Calculated properties

* tetragonal RbCsMgBrCl$_{3}$ (I4mm): PBEsol+D3(BJ)+SOC (remark: without LO-TO splitting) ω$_{max}$(Γ) 292 cm-1
* In4PBi3 (P-43m), on the lattice of In4AsBi3: PET-OMat-S (machine-learned potential) (remark: without LO-TO splitting) ω$_{max}$(Γ) 236 cm-1